Task: estimate the PBEsol result for ordered PbS0.5Se0.5 (space group No. 156).
Answer: lowest optical phonon frequency at Γ (imaginary shown as negative) 32.30 cm-1

Q: What does PBE+D3(BJ) give for Sb10Se3 (space group R-3m)?
A: The D_calc is 6.552 g/cm³, the ⟨dNN⟩ is 2.898 Å, the lattice parameter a is 4.234 Å, the unit cell dimension c is 71.23 Å and the mean distance between the Se site and its first-shell neighbors is 2.921 Å.

Q: What does HSE06 give for ordered MoSe0.5Te1.5 (space group No. 156)?
A: The calculated Eg^dir is 1.244 eV.

Task: estimate the LDA result for Cd3SeTe2 (space group I-4m2).
Answer: C33 61.49 GPa, C44 19.75 GPa, Poisson's ratio νH in the Hill approximation 0.373, polycrystalline longitudinal elastic wave velocity vl 3.450 km/s, transverse wave speed cT in a polycrystalline solid 1.553 km/s and ΘD (elastic) 165.7 K

Task: estimate the PET-OMat-S (machine-learned potential) result for Co2RuSi6 (space group No. 164).
Answer: VRH shear modulus G 52.93 GPa, VRH-averaged elastic modulus E 142.4 GPa, C11 211.9 GPa, C12 103.6 GPa, C13 131.5 GPa and C33 228.6 GPa

Task: estimate the PET-OMat-S (machine-learned potential) result for LuSi (space group Cmcm).
Answer: lowest optical phonon frequency at Γ (imaginary shown as negative) 107.7 cm-1

Q: What does SevenNet-0 (machine-learned potential) give for Sc2InGaS6 (space group R3)?
A: The incompressibility is 76 GPa.

Task: estimate the PBE result for LaBiS3 (space group P3m1) (remark: doubtful).
Answer: hole effective mass mh* harmonically averaged over directions 0.402 m_e

Q: What does PBEsol give for CuLi2NaO2 (space group No. 107) (ε_biax = +3% in the (001) plane)?
A: The atomic volume is 12.0 Å^3/atom.

Q: What does LDA give for Cd2F6Hg (space group No. 71) (ε_biax = +1% in the (100) plane)?
A: The atomic volume is 12.9 Å^3/atom.

Task: estimate the PBEsol result for Se5TaV (space group No. 107) (at a pressure of 2 GPa).
Answer: ΔV/V0 -4.357 %

Q: What does SevenNet-l3i5 (machine-learned potential) give for Mg2PBr (space group P3m1) (-2.4% biaxial strain in the (0001) plane) (remark: without LO-TO splitting)?
A: The ω_max(Γ) is 312 cm-1.

Task: estimate the MACE-MPA-0 (machine-learned potential) result for ordered Sc0.25In0.5Al0.25N (space group No. 12).
Answer: VRH shear modulus G 105.2 GPa, VRH-averaged elastic modulus E 265.6 GPa, Poisson's ratio νH in the Hill approximation 0.263, polycrystalline longitudinal elastic wave velocity vl 7.122 km/s, transverse wave speed cT in a polycrystalline solid 4.040 km/s and ΘD (elastic) 592.1 K

Task: estimate the GW (G0W0@PBEsol) result for 2H-Si0.5Ge0.5 ([1-100] axis strained uniaxially by -1%).
Answer: calculated Eg^dir 0.951 eV

Task: estimate the CHGNet 0.3.0 (machine-learned potential) result for CaFeNbO6Pb (space group No. 216) (remark: not the ground state).
Answer: atomic volume 12.9 Å^3/atom

Task: estimate the HSE06@PBE result for ordered Cd0.5Zn0.5SnO2 (space group No. 99) (at a pressure of 3 GPa).
Answer: calculated Eg^dir 1.685 eV

Task: estimate the PBEsol result for HfSi4TaTi2 (space group No. 6).
Answer: formation energy -0.77 eV per atom

Q: What does SCAN give for CoNiCu2 (space group P4mm) (remark: doubtful: it includes the strain energy of another functional's geometry)?
A: The formation energy is 0.05 eV per atom.

Task: estimate the MS2 result for ReS4V (space group No. 187) (in the WReS4 lattice).
Answer: magnetization M 0.17 μ_B/atom

Q: What does SevenNet-l3i5 (machine-learned potential) give for ordered PdGe0.5Si0.5 (space group No. 123) (remark: doubtful: it relaxed to a cell whose proportions differ from the given one's by over 8%)?
A: The C11 is 135.3 GPa, the C12 is 147.6 GPa, the C13 is 139.2 GPa, the C33 is 151.5 GPa and the C44 is -2.66 GPa.

Task: estimate the PBEsol result for ordered InP0.8Sb0.2 (space group No. 119) ([100] axis strained uniaxially by +2%).
Answer: unit cell dimension c 29.64 Å, D_calc 4.984 g/cm³, ⟨dNN⟩ 2.586 Å, minimum distance from Sb to its nearest neighbors 2.761 Å, maximum distance from Sb to its first-shell neighbors 2.767 Å and average transverse strain -0.567 %

Q: What does vdW-DF2 give for ordered Na0.5Li0.5NbO3 (space group No. 146)?
A: The electron effective mass is 1.36 m_e.

Task: estimate the PBEsol result for NbO6Pb2Sc (space group No. 25) (remark: doubtful).
Answer: electron effective mass 0.86 m_e

Task: estimate the HSE06 result for O6PbSr2Ti (space group No. 123).
Answer: calculated bandgap 1.55 eV

Task: estimate the HSE06@PBE result for LiPt2S3 (space group No. 166).
Answer: calculated bandgap 1.58 eV

Q: What does PBE+D4 give for an ultrathin sheet of Bi2STe2 (under an in-plane biaxial strain of +2%)?
A: The calculated Eg^dir is 1.113 eV.

Q: What does PBE give for ordered AlP0.5As0.5 (space group No. 160)?
A: The hole effective mass mh* harmonically averaged over directions is 0.278 m_e, the VRH shear modulus G is 43.34 GPa, the VRH-averaged elastic modulus E is 108.9 GPa, the C11 is 140.4 GPa and the C12 is 46.04 GPa.

Task: estimate the PBEsol result for wurtzite OZn (remark: doubtful).
Answer: static dielectric constant κ 10.5
As measured, OZn (P63mc) has a static permittivity of 8.5 (300 K).

Task: estimate the r2SCAN result for cuprite-type Ag2O (remark: doubtful: the cell is unstable against strain in DFT).
Answer: C11 84.19 GPa, C12 82.86 GPa and C44 -0.85 GPa

Q: What does r2SCAN give for Cu2In (space group No. 194) (in the Au2In lattice)?
A: The electronic density of states near the Fermi level (within about 0.2 eV) is 0.275 states/eV per atom.

Q: What does PBEsol give for BrCs3I2 (space group No. 139)?
A: The incompressibility is 11 GPa.

Q: What does r2SCAN+D3(BJ) give for Br4Cd3Cl2 (space group No. 2)?
A: The atomic volume is 27.7 Å^3/atom.